Calculated properties

r2SCAN meta-GGA gives Br$_5$ClCs$_6$ [P-62m] a largest normal-mode wavenumber at the simulation cell's Brillouin-zone center of 103.4 cm⁻¹ and an excess enthalpy over a mechanical mixture of P63/mmc CsCl and P63/mmc CsBr of 1.809 meV/atom.
HSE06 hybrid DFT predicts that BaSrScSbO6 [Cm] has a largest normal-mode wavenumber at the simulation cell's Brillouin-zone center of 789.0 cm⁻¹.
DFT (PBEsol) gives GaSb a largest normal-mode wavenumber at the simulation cell's Brillouin-zone center of 218.1 cm⁻¹.
r2SCAN meta-GGA gives As$_2$GeSb$_2$SiZn$_2$ [C2] a largest normal-mode wavenumber at the simulation cell's Brillouin-zone center of 358.0 cm⁻¹ and an excess enthalpy over a mechanical mixture of I-4 Zn$_2$GeSiAs$_4$ and I-4 Zn$_2$GeSiSb$_4$ of 33.83 meV/atom.